Within r2SCAN on r2SCAN+rVV10 geometries, a Mo atom (in MoO2; bonded to 2 O, and to 3 O of the surface) of the adsorbed product of the step O-H* + O-MoO2Cl* → (O)2MoO2* + HCl (earlier: MoO2Cl2 binds at O-H and loses Cl as HCl) on hydroxylated m-HfO2(-111) with terminal and bridging OH coverages of 2.3 and 2.3 nm⁻² (at a coverage of 0.76/nm²) (remark: the product may have lower forms) is found to have a Bader charge of Mo (ground state) of 2.69 e, a Bader charge of Mo (with the core hole, counting its charge) of 2.42 e and an adsorbate's gain of Bader electrons with the core hole (which overstates the charge transfer) of 0.74.